Computed values

K2PdBrF3 (Amm2); r²SCAN+rVV10; energy of formation -2.1 eV/atom
Ca5Al2S8 (P-4); DFT-r2SCAN; volume 24 Å³/atom
C2N4S2 (C2/m); r²SCAN+D3; density 1.90 g/cm³
LaBiTe3 (R3m); DFT-HSE06; calculated least direct gap 1.28 eV
Cu6TaVS8 (P-4m2); DFT-r2SCAN; net moment 0.0 μB/atom
K2Cu2TeO6 (C2/m); a test of r²SCAN's magnetic order (no splitting calculated); mean altermagnetic splitting in HSE06 0.000 eV
Eu2Ga3Si (P6/mmm); DFT-r2SCAN; volume 23 Å³/atom
ZrIrSn (P-62m); DFT-r2SCAN; net moment 0.0 μB/atom